Simulation summary

When the (001) face of GaKSe2 (space group C2/c) (21.4-Å-thick slab) is calculated with PBEsol, the E_surf is 0.4 J m⁻².
We ran r2SCAN on the (100) face of Ag2Cu3 (space group P4/mmm) (9.7-Å-thick slab) and found that its average nearest-neighbor distance is 2.538 Å, its slab thickness between the outermost nuclei is 8.394 Å and its minimum distance between any two atoms is 2.397 Å.
When a (100)-cut slab of Al2BP3 (roughly 7 angstroms thick, using the ordered phase's crystallographic axes, outermost phosphorus atoms replaced by nitrogen) is calculated with r2SCAN, the electron affinity χ is 4.0 eV.
We ran PBEsol on Hf2NiP (space group P2_1/m) and found that its DOS within ~0.2 eV of EF is 0.611 states/eV per atom.
When the (100) face of NbRh (space group Pmma) (20.4-Å-thick slab) is calculated with r2SCAN, the average nearest-neighbor distance is 2.692 Å, the slab thickness between the outermost nuclei is 18.41 Å and the minimum distance between any two atoms is 2.636 Å.
When CrInO3 (space group R-3) is calculated with mBEEF (remark: doubtful: it includes the strain energy of another functional's geometry), the ΔHf is -2.1 eV per atom.
We ran GW (G0W0 from PBE) on O8ScSi2Ta (space group I-4m2) and found that its calculated band gap is 5.6 eV.
When FrNa2SbS4 (space group I-42m) is calculated with r2SCAN+rVV10, the mh* (harmonic average over directions) is 1.386 m0.
We ran HSE06 on Ba3La4O9 (space group R3) and found that its ΔHf is -3.2 eV per atom.
We ran PBEsol on N substituting for O (4-fold site) in BaSrSe2O8 (space group R-3) (3.12% N) and found that its net spin magnetic moment per cell is 1 μ_B and its largest atomic spin magnetic moment is 0.573 μ_B.
When Se substituting for As (Se_As) in ordered AlP0.75As0.125Sb0.125 (space group Amm2) (substitution level 1/4) is calculated with HSE06, the calculated maximum gap around the Fermi energy is 1.506 eV and the calculated HOMO-LUMO gap is 0.000 eV.
When a neutral H interstitial (H_i) in La3Ru2 (space group R-3c) (supercell size: 30 atoms, chemical potential limit: La-rich) is calculated with r2SCAN (remark: doubtful: the cells may differ in a second way, such as a distortion that only some of them made, so their differences needn't come from the stated change), the E_f is -0.7 eV.
When the (11-20) surface of TlAsTe2 (space group R3m) (10.4 Å film) is calculated with HSE06, the average nearest-neighbor distance is 2.776 Å, the slab thickness between the outermost nuclei is 9.078 Å and the minimum distance between any two atoms is 2.586 Å.
When a neutral Mn-on-Ge antisite (Mn_Ge) in a sheet of GeI6Mn2 (calculated in a cell of 36 atoms) is calculated with HSEsol (remark: not the ground state), the VBM depth below vacuum is 6.7 eV.
We ran PBEsol on the (11-20) face of MoN2Nb (space group P6_3/mmc) (4.3-Å-thick slab) and found that its DOS within ~0.2 eV of EF is 0.848 states/eV per atom.
When the (100) face of RhTi7 (space group Immm) (7.7-Å-thick slab) is calculated with BEEF-vdW, the work function is 3.6 eV.
When the (100) surface of TaTi2Si3 (space group P2/m) (8.4 Å film) is calculated with HSE06, the DOS within ~0.2 eV of EF is 0.567 states/eV per atom.
We ran MS-PBEl on Ta2NbSe3 (space group R32) and found that its average volume per atom is 17 Å³/atom.
We ran TM on a neutral Sn self-interstitial (Sn_i) in CaS5Sn2 (space group Pmmn) (pure-element reservoirs, 32-atom supercell) (remark: doubtful: it includes the strain energy of another functional's geometry) and found that its E_f is -0.2 eV.
When Ti substituting for vanadium (Ti_V) in Ru3V2 (space group I4/mmm) (substitution level 1/10) is calculated with HISS, the DOS within ~0.4 eV of EF is 0.404 states/eV per atom.
We ran r2SCAN on a neutral Li interstitial (Li_i) in CsFeMo2O8 (space group P-3) (pure-element reservoirs, 36-atom supercell) (remark: not the ground state; doubtful) and found that its E_f is -2.0 eV.
We ran PBEsol on N2NaTa (space group I-42d) and found that its single-crystal elastic constant C33 is 93.56 GPa, its single-crystal elastic constant C44 is 44.74 GPa, its Poisson's ratio from the Hill-averaged bulk and shear moduli is 0.279, its aggregate compressional wave velocity VP is 4.329 km/s, its polycrystalline transverse sound velocity is 2.397 km/s and its ΘD (elastic) is 318.7 K.
We ran LDA on Pt substituting for Au (11-fold site) in ZrAu3Al2 (space group P63/mmc) (1 in 18) and found that its DOS within ~0.4 eV of EF is 0.421 states/eV per atom.
We ran HSE06 on the (100) face of N3TaZr (space group Pnma) (11.4-Å-thick slab) and found that its calculated direct gap Eg,dir is 1.128 eV.